Simulation summary

4H-silicon carbide, As-for-Si substitution next to a Cl-for-C substitution, 4H polytype, charge +1, spin 1/2, on the hexagonal site of C and the hexagonal site of Si, about Cs symmetry, nucleus: Si with 4 C at 1.89 to 1.90 Å, 2.65 Å from the atom with the most spin / DD-PBE0 on HSE06 geometries (remark: the isotropic part lacks core polarization) / Fermi-contact hyperfine coupling a for silicon-29 0.26 MHz / axial spin-dipolar term b of the ²⁹Si A-tensor (A∥ = a_iso + 2b) -1.45 MHz